Simulation summary

SiC, interstitial Fe (Fe$_{i}$) diffusion, 3C, q = 0, unpaired electrons: 2 | CCSD(T) embedded in RPA+ (remark: It changes RPA+ by unusually much, and no larger region or basis confirmed that; this method missed its lab check) | E$_{m}$ (3D): 3.13 eV
hexagonal ZnO (space group P6$_{3}$mc, hexagonal), diffusion of Zn-site Li via Zn vacancies, wurtzite, q = -3 | r²SCAN (remark: The guest and the vacancy have formal charges of one sign, so they may repel, and be kept together only by the definition) | migration energy barrier E$_{m}$ parallel to the (0 0 1) plane: 1.05 eV | maximum E$_{saddle}$ among steps that move the dopant: 1.02 eV | 3D migration energy E$_{m}$ (upper bound): 1.18 eV